First-principles data

1. Hf3Zr3CoBi2 (P-62m), +1% biaxial strain in the (0001) plane, other dimensions held: MGGAC density of states within about 0.2 eV of the Fermi level 0.630 states/eV per atom
2. PdFeCo2 (P4/nmm): MS1 density of states within about 0.2 eV of the Fermi level 0.576 states/eV per atom, spin polarisation near the Fermi level -49.36 %, largest spin moment on one atom 2.783 μB
3. Al2Hf5N3 (R-3m), +1% uniaxial strain along [11-20]: r2SCAN density of states within about 0.2 eV of the Fermi level 0.316 states/eV per atom, energy relative to the unstrained cell 1.403 meV/atom, uniaxial stress, positive in tension 3.052 GPa
4. SnNiRhLaSb (P4/nmm): r2SCAN density of states within about 0.2 eV of the Fermi level 0.621 states/eV per atom
5. Co3Mo3Nb (P-6m2): r2SCAN density of states within about 0.2 eV of the Fermi level 0.910 states/eV per atom
6. CuRuMoW (Pmm2), at 7.5 GPa: LDA density of states within about 0.2 eV of the Fermi level 0.731 states/eV per atom, mean Fermi velocity 4.040 10⁵ m/s
7. ZrN (P63/mmc): LAK (remark: doubtful: the k-mesh, or the interpolation on it, may be too coarse) density of states within about 0.2 eV of the Fermi level 0.270 states/eV per atom, mean Fermi velocity 4.824 10⁵ m/s
8. NiPtFe4 (Cmmm), -1.6% biaxial strain in the (001) plane: MVS density of states within about 0.2 eV of the Fermi level 0.825 states/eV per atom, spin polarisation near the Fermi level -68.07 %, largest spin moment on one atom 2.943 μB
9. MoSn2S2Se4 (P3m1), at 4.5 GPa: HSE06 density of states within about 0.2 eV of the Fermi level 0.080 states/eV per atom
10. Ag3Ti5 (P4/mmm): HSE06 density of states within about 0.2 eV of the Fermi level 0.446 states/eV per atom, spin polarisation near the Fermi level -12.77 %
11. Cu4S3Se (P-4m2): LDA density of states within about 0.2 eV of the Fermi level 0.781 states/eV per atom
12. Fe3Ni2 (P4/mmm), +1.6% uniaxial strain along [100]: MGGAC density of states within about 0.2 eV of the Fermi level 0.673 states/eV per atom, spin polarisation near the Fermi level -61.28 %, largest spin moment on one atom 2.983 μB [lab value: unstrained Fe0.6Ni0.4 (alloy, Fm-3m): ordered moment = 2.44 μB (polycrystal, for Fe, 298 K, disordered, neutron scattering)]